DFT results

An As–Te defect pair (As_Ga–Te_As) in zinc-blende GaAs (spin-1/2 defect with charge 0 in a roughly C_3v configuration) was studied in HSE, where its combined contribution of all arsenic atoms to the net spin magnetisation equals 0.82 electrons, its combined contribution of all gallium atoms to the net spin magnetisation equals 0.16 electrons and its combined contribution of all tellurium atoms to the net spin magnetisation equals 0.02 electrons. Within PBEsol on HSE06 geometries, an As–Sc defect pair (As_Si–Sc_Si) in 4H-SiC (space group No. 186) (polytype: 4H, defect charge: +1, total spin: 1/2, sites: hexagonal Si and quasi-cubic Si, approx. defect point group: Cs) is found to have a combined contribution of all arsenic atoms to the net spin magnetisation of 0.00 electrons, a combined contribution of all carbon atoms to the net spin magnetisation of 0.85 electrons, a combined contribution of all scandium atoms to the net spin magnetisation of 0.09 electrons and a combined contribution of all silicon atoms to the net spin magnetisation of 0.07 electrons.